We ran DFT-PBEsol on a lithium atom occupying a silver lattice site (LiAg) in B11 TiAg in P4/nmm, tetragonal (site fraction 1/16) and found that its density of states within about 0.4 eV of the Fermi level is 0.568 states/eV per atom.
When Mg2PbP2 in P-4m2, tetragonal is calculated with BLYP, the calculated band gap is 0.00 eV.
When the (0 1 0) surface plane of ordered Ge0.5Si0.5O2 in Pc, monoclinic (thickness t = 21.2 Å) is calculated with PET-MAD-S 1.6 (machine-learned potential), the surface energy is 1.65 J/m2.
When the (0 1 0) surface plane of HfPtSi in Pnma, orthorhombic (thickness t = 3.9 Å) is calculated with DFT-r2SCAN, the mean distance to the nearest neighbour is 2.538 Å, the distance between the film's outermost nuclei is 2.516 Å and the shortest distance between two atoms is 2.466 Å.
When a neutral tin-on-silicon antisite defect (SnSi) (site 2 of 2) in ordered Sn0.5Ge1.5SiN4 in Pm, monoclinic (28-atom simulation cell) is calculated with HSE06@PBE, the calculated widest gap near the Fermi level is 3.281 eV and the calculated gap between filled and empty levels is 3.281 eV.
We ran DFT-PBE on the (1 1 0) surface plane of bct Sn in I4/mmm, tetragonal (thickness t = 10.3 Å) and found that its surface energy is 0.34 J/m2. Experimentally, Sn (phase not stated) has a mean surface energy of 0.68 J/m² (at melting point).
We ran DFT-PBE on CdSb-type ZnSb (remark: doubtful: the gap is so narrow that the bands may be crossed or inverted) and found that its calculated smallest direct gap is 0.474 eV.
When a neutral oxygen interstitial defect (O(i)) in Pt2Al3 in P-3m1, trigonal (-0.8% biaxial strain in the (0001) plane, 30-atom supercell) is calculated with DFT-r2SCAN, the density of states within about 0.4 eV of the Fermi level is 0.193 states/eV per atom.
When a two-dimensional structure of HfNb3S8 is calculated with DFT-PBE, the highest zone-centre vibration of the computed cell is 372.5 cm⁻¹.
We ran DFT-r2SCAN on the (11-20) surface plane of Ge2Sn in P-3m1, trigonal (slab thickness 6.4 Å, H-passivated) and found that its calculated band gap is 1.10 eV.
When ScTa2NbRe2 in Cm is calculated with PET-OMAD-S (machine-learned potential), the bulk modulus is 198 GPa.
When the (001) surface of Al in Fm-3m (10.0 Å film) is calculated with DFT-PBEsol, the mean distance to the nearest neighbour is 2.832 Å, the distance between the film's outermost nuclei is 8.071 Å and the shortest distance between two atoms is 2.829 Å.